DFT results

DFT (r2SCAN) run on Be2SeTe (I-42d), under biaxial strain of +2.25% in the (100) plane finished: theoretical energy gap = 2.45 eV
hybrid DFT (HSE06) run on SrMg2Bi2 (I4/mmm), under biaxial strain of -2% in the (001) plane finished: theoretical energy gap = 0.58 eV
vdW-DF2 run on Ta3Nb2CN4 (P-6m2) finished: theoretical energy gap = 0.00 eV
HISS+SOC run on Fr2AgAuS2 (C2/m) finished: theoretical energy gap = 2.90 eV
rVV10 run on TiS2 (Cm) finished: theoretical energy gap = 0.00 eV [lab value: TiS2 (C6 (CdI2 type), P-3m1): optical gap 0.7 eV (298 K, near-stoichiometric, slightly Ti-rich)]
hybrid DFT (HSE06) run on In3GaAl2Sb6 (P3m1) finished: theoretical energy gap = 0.43 eV
rev-vdW-DF2 run on ZrTa2Ti3 (P4/mmm) finished: theoretical energy gap = 0.00 eV
DD-PBE0 run on NaHgTe (C2/m) finished: theoretical energy gap = 1.71 eV
PBEsol+D3(BJ) run on Cu2SiS3 (Cmc2_1) finished: theoretical energy gap = 1.27 eV [lab value: Cu2SiS3 (phase not stated): band gap 2.56 eV]
PBEsol+D3(BJ) run on AgTlSe2 (R-3m) finished: theoretical energy gap = 0.00 eV [lab value: AgTlSe2 (phase not stated): band gap 0.7 eV]
hybrid DFT (HSE06) run on CaZnBi (I4/mmm) finished: theoretical energy gap = 0.00 eV
hybrid DFT (HSE06) run on hexagonal LiZnSb (P6_3mc) finished: theoretical energy gap = 1.03 eV
DFT (LDA) run on TiMoReS6 (Cm) finished: theoretical energy gap = 0.00 eV
r2SCAN+rVV10 run on Sc2SnSb (R-3m) finished: theoretical energy gap = 0.00 eV
hybrid DFT (HSE06) run on Sn3Si2Ge (Imm2), under biaxial strain of -0.5% in the (001) plane finished: theoretical energy gap = 0.75 eV
LC-ωPBE run on wurtsalt ZnZrN2 finished: theoretical energy gap = 8.13 eV